Simulation summary

HSEsol run on FrLuSe2, (11-20)-oriented film, ca. 8 Å thick, in the ordered crystal's own setting, outermost Fr sites occupied by Tl finished: E_vac − E_CBM = 3.32 eV
PBEsol run on La4Si3 (space group I-43d), Ca_La, 3.12% Ca-doped finished: DOS near EF (about ±0.4 eV) = 0.700 states/eV per atom